Simulation summary

La2Pd6Sn in P-3m1 by DFT (r2SCAN) => plasma frequency 3.51 eV, rms Fermi velocity 3.65 ×10⁵ m/s, resistivity times mean free path 17.7 ×10⁻¹⁶ Ω m², lowest plasma frequency 2.87 eV, highest plasma frequency 4.53 eV, resistivity times mean free path along best axis 12.0 ×10⁻¹⁶ Ω m²
Ca7Pt2Ag2 in Imm2 by DFT (r2SCAN) => plasma frequency 3.16 eV, rms Fermi velocity 4.68 ×10⁵ m/s, resistivity times mean free path 24.6 ×10⁻¹⁶ Ω m², lowest plasma frequency 3.09 eV, highest plasma frequency 3.27 eV, resistivity times mean free path along best axis 24.1 ×10⁻¹⁶ Ω m²
W2Ni3Ir4 in C2/m by DFT (r2SCAN) => plasma frequency 3.70 eV, rms Fermi velocity 2.72 ×10⁵ m/s, resistivity times mean free path 11.1 ×10⁻¹⁶ Ω m², lowest plasma frequency 3.48 eV, highest plasma frequency 3.95 eV, resistivity times mean free path along best axis 10.2 ×10⁻¹⁶ Ω m²
Tb3Rh3Ga8 in Immm by DFT (r2SCAN) => plasma frequency 3.10 eV, rms Fermi velocity 3.50 ×10⁵ m/s, resistivity times mean free path 20.3 ×10⁻¹⁶ Ω m², lowest plasma frequency 2.26 eV, highest plasma frequency 3.58 eV, resistivity times mean free path along best axis 16.1 ×10⁻¹⁶ Ω m²
Ti6MnGa2 in P-62m by DFT (r2SCAN) => plasma frequency 1.46 eV, rms Fermi velocity 1.16 ×10⁵ m/s, resistivity times mean free path 29.0 ×10⁻¹⁶ Ω m², lowest plasma frequency 1.25 eV, highest plasma frequency 1.81 eV, resistivity times mean free path along best axis 21.2 ×10⁻¹⁶ Ω m²
AgNiS2 in R-3m by DFT (r2SCAN) => plasma frequency 2.47 eV, rms Fermi velocity 2.71 ×10⁵ m/s, resistivity times mean free path 27.5 ×10⁻¹⁶ Ω m², lowest plasma frequency 0.54 eV, highest plasma frequency 3.00 eV, resistivity times mean free path along best axis 18.9 ×10⁻¹⁶ Ω m²
Ta5Cu4Ge4 in I4/m by DFT (r2SCAN) => plasma frequency 2.65 eV, rms Fermi velocity 3.94 ×10⁵ m/s, resistivity times mean free path 28.5 ×10⁻¹⁶ Ω m², lowest plasma frequency 2.33 eV, highest plasma frequency 3.21 eV, resistivity times mean free path along best axis 20.3 ×10⁻¹⁶ Ω m²
WCo2RuP4 in P-6m2 by DFT (r2SCAN) => plasma frequency 3.48 eV, rms Fermi velocity 3.78 ×10⁵ m/s, resistivity times mean free path 16.7 ×10⁻¹⁶ Ω m², lowest plasma frequency 1.99 eV, highest plasma frequency 4.02 eV, resistivity times mean free path along best axis 12.7 ×10⁻¹⁶ Ω m²
Ta2Nb3Fe in Cmmm by DFT (r2SCAN) => plasma frequency 5.37 eV, rms Fermi velocity 4.66 ×10⁵ m/s, resistivity times mean free path 8.56 ×10⁻¹⁶ Ω m², lowest plasma frequency 4.19 eV, highest plasma frequency 6.43 eV, resistivity times mean free path along best axis 6.15 ×10⁻¹⁶ Ω m²
Ba3Pt4In7 in C2/m by DFT (r2SCAN) => plasma frequency 3.16 eV, rms Fermi velocity 4.83 ×10⁵ m/s, resistivity times mean free path 25.5 ×10⁻¹⁶ Ω m², lowest plasma frequency 2.41 eV, highest plasma frequency 4.15 eV, resistivity times mean free path along best axis 15.4 ×10⁻¹⁶ Ω m²
BaCa3Rh in P63/mmc by DFT (r2SCAN) => plasma frequency 2.10 eV, rms Fermi velocity 3.26 ×10⁵ m/s, resistivity times mean free path 40.9 ×10⁻¹⁶ Ω m², lowest plasma frequency 1.66 eV, highest plasma frequency 2.78 eV, resistivity times mean free path along best axis 24.0 ×10⁻¹⁶ Ω m²
YMg2Au4Zn in R-3m by DFT (r2SCAN) => plasma frequency 5.83 eV, rms Fermi velocity 7.92 ×10⁵ m/s, resistivity times mean free path 12.1 ×10⁻¹⁶ Ω m², lowest plasma frequency 5.45 eV, highest plasma frequency 6.01 eV, resistivity times mean free path along best axis 11.6 ×10⁻¹⁶ Ω m²
IrPd2Zn4 in I4/mmm by DFT (r2SCAN) => plasma frequency 5.59 eV, rms Fermi velocity 8.47 ×10⁵ m/s, resistivity times mean free path 14.0 ×10⁻¹⁶ Ω m², lowest plasma frequency 4.79 eV, highest plasma frequency 6.92 eV, resistivity times mean free path along best axis 9.43 ×10⁻¹⁶ Ω m²
RbIr(PO4)2 in R-3 by DFT (r2SCAN) => plasma frequency 0.97 eV, rms Fermi velocity 1.61 ×10⁵ m/s, resistivity times mean free path 88.0 ×10⁻¹⁶ Ω m², lowest plasma frequency 0.08 eV, highest plasma frequency 1.18 eV, resistivity times mean free path along best axis 58.9 ×10⁻¹⁶ Ω m²
Sc2Rh5Te in Pbam by DFT (r2SCAN) => plasma frequency 2.41 eV, rms Fermi velocity 2.71 ×10⁵ m/s, resistivity times mean free path 24.2 ×10⁻¹⁶ Ω m², lowest plasma frequency 1.64 eV, highest plasma frequency 2.71 eV, resistivity times mean free path along best axis 18.8 ×10⁻¹⁶ Ω m²
Ta5VW6 in Immm by DFT (r2SCAN) => plasma frequency 6.86 eV, rms Fermi velocity 6.07 ×10⁵ m/s, resistivity times mean free path 7.29 ×10⁻¹⁶ Ω m², lowest plasma frequency 6.27 eV, highest plasma frequency 7.67 eV, resistivity times mean free path along best axis 6.01 ×10⁻¹⁶ Ω m²
Mg16GaAl12 in R3m by DFT (r2SCAN) => plasma frequency 3.98 eV, rms Fermi velocity 6.22 ×10⁵ m/s, resistivity times mean free path 21.4 ×10⁻¹⁶ Ω m², lowest plasma frequency 3.77 eV, highest plasma frequency 4.08 eV, resistivity times mean free path along best axis 20.6 ×10⁻¹⁶ Ω m²
Sr2RuPt3Ge4 in P-4m2 by DFT (r2SCAN) => plasma frequency 3.91 eV, rms Fermi velocity 5.26 ×10⁵ m/s, resistivity times mean free path 18.2 ×10⁻¹⁶ Ω m², lowest plasma frequency 2.66 eV, highest plasma frequency 4.41 eV, resistivity times mean free path along best axis 14.3 ×10⁻¹⁶ Ω m²
Y2MgRu2 in Immm by DFT (r2SCAN) => plasma frequency 3.52 eV, rms Fermi velocity 3.86 ×10⁵ m/s, resistivity times mean free path 16.5 ×10⁻¹⁶ Ω m², lowest plasma frequency 2.89 eV, highest plasma frequency 4.45 eV, resistivity times mean free path along best axis 11.0 ×10⁻¹⁶ Ω m²
Co2CuSnGe in Pmma by DFT (r2SCAN) => plasma frequency 4.39 eV, rms Fermi velocity 4.80 ×10⁵ m/s, resistivity times mean free path 12.7 ×10⁻¹⁶ Ω m², lowest plasma frequency 3.11 eV, highest plasma frequency 6.02 eV, resistivity times mean free path along best axis 6.71 ×10⁻¹⁶ Ω m²
Mg2PtGe2 in C2/m by DFT (r2SCAN) => plasma frequency 4.60 eV, rms Fermi velocity 7.30 ×10⁵ m/s, resistivity times mean free path 18.3 ×10⁻¹⁶ Ω m², lowest plasma frequency 3.14 eV, highest plasma frequency 5.67 eV, resistivity times mean free path along best axis 12.8 ×10⁻¹⁶ Ω m²
Sr2MgCu2 in P4/mbm by DFT (r2SCAN) => plasma frequency 3.92 eV, rms Fermi velocity 4.92 ×10⁵ m/s, resistivity times mean free path 17.4 ×10⁻¹⁶ Ω m², lowest plasma frequency 3.79 eV, highest plasma frequency 3.99 eV, resistivity times mean free path along best axis 17.3 ×10⁻¹⁶ Ω m²
Sc3Mg2Ni2 in Cmmm by DFT (r2SCAN) => plasma frequency 3.06 eV, rms Fermi velocity 3.50 ×10⁵ m/s, resistivity times mean free path 20.6 ×10⁻¹⁶ Ω m², lowest plasma frequency 2.27 eV, highest plasma frequency 3.46 eV, resistivity times mean free path along best axis 16.5 ×10⁻¹⁶ Ω m²
Ti2Mo3Si4 in P21/c by DFT (r2SCAN) => plasma frequency 2.94 eV, rms Fermi velocity 2.69 ×10⁵ m/s, resistivity times mean free path 16.2 ×10⁻¹⁶ Ω m², lowest plasma frequency 2.85 eV, highest plasma frequency 3.00 eV, resistivity times mean free path along best axis 15.4 ×10⁻¹⁶ Ω m²